Simulation summary

Se3TaTeW in P3m1, No. 156, Te_W⁰ (next to 6 Se), supercell of 36 atoms; r2SCAN+rVV10; mean outward shift of the defect site's first shell of neighbours 0.218 Å; largest shift of a host atom 0.287 Å
Na2PdNiO4 in P2/m; PBEsol+DMFT; largest lasting moment of a d shell in the paramagnet 1.857 μB; largest instantaneous moment of a d shell 1.897 μB
ScPd4Au5 in P-1; MACE-MPA-0 (machine-learned potential); volume 17.0 Å³ per atom
ordered Mg0.25Zn0.75Te(11-20) slab in P3m1, No. 156, film 10.8 angstroms in thickness; r2SCAN+rVV10; ionization energy 5.67 eV